HgAlGaSe2 (C2/m) by DFT-r2SCAN → incompressibility 20 GPa
TiNbMn4 (P-3m1) by DFT-PBEsol → incompressibility 253 GPa
HAlSeO5 (C2/c) by DFT-r2SCAN → incompressibility 84 GPa
YRhAl4Ge2 (R-3m) by PET-OMAD-S (machine-learned potential) → incompressibility 89 GPa
CaNi2In2 (I4/mmm) by SevenNet-l3i5 (machine-learned potential) → incompressibility 78 GPa
CrTaC2 (P4/mmm) by MACE-MPA-0 (machine-learned potential) → incompressibility 290 GPa
Li6Ce2Bi3As (Cm) by PET-OMat-S (machine-learned potential) → incompressibility 37 GPa
Cu2ZnPbS4 (Pmn21) by PET-OMAD-S (machine-learned potential) → incompressibility 68 GPa
Ni2SeS3 (P-3m1) by rVV10 → incompressibility 63 GPa
MgZnSi2O6 (C2/c) by rigid-ion Morse (force field) → incompressibility 97 GPa
AgSnInSe3 (Cmcm) by DFT-PBEsol → incompressibility 38 GPa
Pb2Sn4S3Se3 (P-3m1) by MACE-MPA-0 (machine-learned potential) → incompressibility 49 GPa
ZrIrAs (P-62m) by DFT-PBEsol → incompressibility 207 GPa
YLuS2Te (C2) by DFT-r2SCAN → incompressibility 52 GPa
AsSCl (P3m1) by rVV10 → incompressibility 33 GPa
CoPtAl2 (P4/mmm) by DFT-PBEsol → incompressibility 199 GPa
Zn2Sn2PBi3 (C2) by PET-OMAD-S (machine-learned potential) → incompressibility 44 GPa
Mg2Zr2Cd (I4/mmm) by DFT-r2SCAN → incompressibility 68 GPa
Cu2InAlTe4 (I-42m) by PET-OMat-S (machine-learned potential) → incompressibility 47 GPa
La3Ir3Ga2 (Cmcm) by DFT-PBEsol → incompressibility 94 GPa
stannite copper cadmium germanium sulfide by MACE-MPA-0 (machine-learned potential) → incompressibility 65 GPa
In5As2P2Sb (P1) by MACE-MPA-0 (machine-learned potential) → incompressibility 55 GPa
Zr2PtPdGa2 (P-6m2) by MACE-MPA-0 (machine-learned potential) → incompressibility 132 GPa
AgInZrTe3 (P21/m) by DFT-PBEsol → incompressibility 33 GPa